Ca12O32ReV7 (space group P1) was studied in DFT (r2SCAN), where its shear modulus of elasticity equals 30 GPa and its E equals 80 GPa.
Within DFT (r2SCAN), interstitial H in Mg2Ir5SiB2 (space group P4/mbm) is found to have a H binding energy (one added atom) of -0.71 eV, an excess volume of the cell with one added H atom over the pristine cell of 3.0 Å3 and a H-induced change in net cell magnetic moment (one atom added) of 0.00 μB.
Within r2SCAN+rVV10, BaLa2Te4 (space group I-42d) is found to have a calculated bandgap of 1.60 eV.
tantalum digermanide (space group P6222) (compare: mixture) was studied in RPBE against the same mixture relaxed again, where its RPBE energy relative to the mixture of competing phases equals -1 meV per atom.
Within hybrid DFT (HSE06), cobaltous perchlorate (space group R-3) is found to have a calculated bandgap of 4.91 eV.
scandium tungstate (space group Pbcn) was studied in DFT (r2SCAN), where its net spin moment equals 0.00 Bohr magnetons per atom.
Interstitial P in Mn2FeGe3 (space group Cmmm) was studied in DFT (r2SCAN) (remark: with one Ge atom pushed out of its site), where its excess volume of the cell with one added P atom over the pristine cell equals 2.6 Å3.
Within an optimally tuned hybrid, B2ClO4Pr (space group P-1) (remark: 4f levels left out) is found to have a calculated bandgap of 8.45 eV.
When CsGeS5Ta (P-1) is measured, the density is 4.363 g/cm³ (triclinic, calculated from X-ray cell). Within DFT (r2SCAN), CsGeS5Ta (space group P-1) is found to have a mass density of 4.06 g/cm^3, an E_hull (compound itself excluded from the hull) of 17 meV per atom and an E_coh of 4.40 eV per atom.
The (100) surface of YFeSi (space group P4/nmm) (slab: large) was studied in RPBE (remark: relaxed again to a c axis 8% shorter than its try's), where its O adsorption energy (RPBE) equals -2.04 eV.
Within DFT (r2SCAN), the (010) surface of MgAg6Al3 (space group P21/m) is found to have a workfunction of 4.38 eV.
Within HSEsol, Mg12Se24SiZn11 (space group Pm) is found to have an E_form of -1.06 eV per atom.
The nitrogen interstitial (N(i)) in Bi8Ca3Pd4 (space group Pbam) was studied in r2SCAN+rVV10, where its N binding energy (one added atom) equals -1.08 eV, its excess volume of the cell with one added N atom over the pristine cell equals 7.7 Å3 and its N-induced change in net cell magnetic moment (one atom added) equals 0.00 μB.
Ba2Cu5Si4 (space group C2/m) was studied in DFT (r2SCAN), where its V/N equals 19.6 Å3/atom.
Within band alignment in G0W0 (on r2SCAN's bands), the (001) face of BiInTe (space group Pnma) is found to have an E_vac − E_VBM at the G0W0 level of 5.46 eV, an EA (G0W0) of 4.89 eV, a G0W0 valence band offset (hole barrier) from CdTe at the most stable surface of -0.83 eV, a limiting band-offset barrier for carriers from CdTe (G₀W₀) of -0.83 eV and a G0W0 conduction band offset relative to CdTe for the most stable surface of -0.40 eV.
Within DFT (r2SCAN), the (101) face of ordered ZnGeAs0.5P1.5 (space group C2) is found to have a surface energy of 0.88 J/m^2.
The zinc interstitial (Zn(i)) in AgIn3P2Te2 (space group P-4m2) was studied in r2SCAN+rVV10, where its excess volume of the cell with one added Zn atom over the pristine cell equals 17.2 Å3 and its Zn-induced change in net cell magnetic moment (one atom added) equals 0.00 μB.
ordered Bi2Te0.5S2.5 (space group C2/m) was studied in G0W0 with spin-orbit coupling, where its calculated bandgap equals 0.40 eV.
LiNa3O5Te (space group P-1) was studied in r2SCAN+rVV10, where its V/N equals 11.5 Å3/atom.
GaSbSr4 (space group Pmn21) was studied in r2SCAN+rVV10, where its shear modulus of elasticity equals 15 GPa and its E equals 38 GPa.
Hg7Cd8WSe8S8 (space group P1) was studied in hybrid DFT (HSE06), where its calculated bandgap equals 0.00 eV.
Ag18Bi5RhSe18 (space group P1) was studied in HSEsol, where its calculated E_g^dir equals 0.96 eV, its mass density equals 7.54 g/cm^3 and its E_hull (compound itself excluded from the hull) equals 63 meV per atom.
The (110) surface of In2SnBr6 (space group P-1) was studied in r2SCAN+rVV10, where its surface energy equals 0.16 J/m^2.
Within r2SCAN+rVV10, InScSe2 (space group R-3m) is found to have a V/N of 25.0 Å3/atom.
Within DFT (r2SCAN), the (20-21) face of MgY3 (space group P63/mmc) is found to have a workfunction of 3.32 eV.
LaNi2Si (space group R-3m) was studied in DFT (r2SCAN), where its r2SCAN electron-phonon resistivity at room temperature in the lowest-resistivity direction equals 12.34 micro-ohm cm, its resistivity anisotropy ρ_max/ρ_min (r2SCAN) equals 3.86, its Ziman resistivity ρ_e-ph at T = 77 K (r²SCAN) equals 2.68 micro-ohm cm, its r2SCAN relative temperature coefficient of the electron-phonon resistivity, d(ln ρ)/dT, at room temperature equals 0.363 % per K, its Drude momentum relaxation time at room temperature calculated with r²SCAN equals 12.1 fs and its intraband plasma energy at the r2SCAN level equals 4.97 eV.
CuGaSe4Sn (space group I-4) was studied in DFT (r2SCAN), where its E_form equals -0.51 eV per atom.
ReTiW (space group Cmcm) was studied in r2SCAN+rVV10, where its calculated bandgap equals 0.00 eV.
Within DFT (r2SCAN), In2LiPd (space group Fm-3m) is found to have a net spin moment of 0.00 Bohr magnetons per atom.
Measurements on CdS (P63mc) find an ionisation energy of 7.21 eV. The (100) face of B1 cadmium(II) sulfide was studied in DFT (r2SCAN), where its ionisation energy equals 5.46 eV.
Within DFT (r2SCAN), BiGa2Sm5 (space group I4/mcm) is found to have a V/N of 28.5 Å3/atom.
The nickel interstitial (Ni(i)) in palladium(II) metaarsenate (space group P-31m) was studied in DFT (r2SCAN) (remark: for that concentration alone, with the framework broken), where its Ni binding energy (one added atom) equals -1.77 eV.